DFT results

Crystal & Symmetry & System & measured & Method & Result \\
\hline
ZrSiO4 & P-3m1 & - & ZrSiO4 (amorphous): band gap = 6.0 eV & r2SCAN+D3(BJ)-ATM+SOC & theoretical band gap Eg 4.42 eV \\
Ag1 F5 Li4 & R-3m & - & - & DFT (PBE) & heat of formation -2.55 eV per atom \\
In1 N6 Sc5 & C2/m & - & - & hybrid DFT (HSE06) & theoretical lowest direct band-gap energy E_dir 1.562 eV \\
C2 Ge5 Pb1 & P3m1 & - & - & vdW-DF & heat of formation 0.63 eV per atom \\
Al2 Ge1 O7 Si1 & Cm & - & - & DFT (r2SCAN) & heat of formation -2.82 eV per atom \\
S8 Sn2 Ti1 Zr1 & - & 2D slab, biaxially strained in plane by +2% & - & DFT (PBE) & IP 6.61 eV \\
S1 Sb1 Sc1 Te2 & R3m & - & - & PET-OMat-S+D3(BJ) (machine-learned potential) & lowest optical phonon frequency at Γ (imaginary shown as negative) 53.72 1/cm \\
In2 N1 Sb1 & R-3m & - & - & revPBE+D3(BJ) & DOS near EF (about ±0.2 eV) 0.430 states/eV per atom; average band velocity magnitude at EF 6.926 10⁵ m/s \\